First-principles data

We ran r2SCAN+rVV10 on Be2(BO3)(ClO2) (C2) and found that its lowest optical vibration is 114 cm⁻¹, its highest vibration at Γ, with the longitudinal shift is 1409 cm⁻¹, its total width of the hyperbolic ranges is 283 cm⁻¹ and its lowest polar vibration is 652 cm⁻¹.
When MoO2Br2 (Cc) is calculated with r2SCAN+D4, the lowest optical vibration is 49 cm⁻¹, the highest vibration at Γ, with the longitudinal shift is 944 cm⁻¹ and the total width of the hyperbolic ranges is 228 cm⁻¹.
When BiSeCl (Pnma) is calculated with r2SCAN+rVV10, the lowest optical vibration is 23 cm⁻¹ and the highest vibration at Γ, with the longitudinal shift is 218 cm⁻¹.
We ran r2SCAN+rVV10 on TaO2I (Cmcm) and found that its lowest optical vibration is 37 cm⁻¹, its highest vibration at Γ, with the longitudinal shift is 806 cm⁻¹ and its total width of the hyperbolic ranges is 523 cm⁻¹.
When ZrOF2·3H2O (Cmcm) is calculated with r2SCAN+rVV10, the lowest optical vibration is 68 cm⁻¹ and the highest vibration at Γ, with the longitudinal shift is 3724 cm⁻¹.
When Ba2HfTe2Se2 (Pbam) is calculated with r2SCAN+rVV10, the lowest optical vibration is 31 cm⁻¹ and the highest vibration at Γ, with the longitudinal shift is 210 cm⁻¹.
When Tl2InBr2Cl (P-3m1) is calculated with r2SCAN+rVV10, the lowest optical vibration is -21 cm⁻¹ and the highest vibration at Γ, with the longitudinal shift is 139 cm⁻¹.
When TaO2(OCN) (P2_1) is calculated with r2SCAN+rVV10, the lowest optical vibration is 35 cm⁻¹, the highest vibration at Γ, with the longitudinal shift is 2360 cm⁻¹ and the total width of the hyperbolic ranges is 717 cm⁻¹.
When Ca(ClO2)2 (C2/m) is calculated with r2SCAN+rVV10, the lowest optical vibration is 53 cm⁻¹, the highest vibration at Γ, with the longitudinal shift is 893 cm⁻¹, the total width of the hyperbolic ranges is 284 cm⁻¹ and the lowest polar vibration is 131 cm⁻¹.
When NaPb2NdS4 (Cmmm) is calculated with r2SCAN+rVV10, the lowest optical vibration is 51 cm⁻¹, the lowest polar vibration is 51 cm⁻¹ and the width of negative permittivity between 30 and 330 cm⁻¹ is 81 cm⁻¹.
When Cs2ZnF4 (I4/mmm) is calculated with r2SCAN+rVV10, the lowest optical vibration is 66 cm⁻¹, the highest vibration at Γ, with the longitudinal shift is 444 cm⁻¹, the total width of the hyperbolic ranges is 202 cm⁻¹ and the lowest polar vibration is 110 cm⁻¹.
We ran r2SCAN+rVV10 on KBiF4 (P4/mmm) and found that its lowest optical vibration is 33 cm⁻¹, its highest vibration at Γ, with the longitudinal shift is 388 cm⁻¹, its total width of the hyperbolic ranges is 204 cm⁻¹ and its lowest polar vibration is 33 cm⁻¹.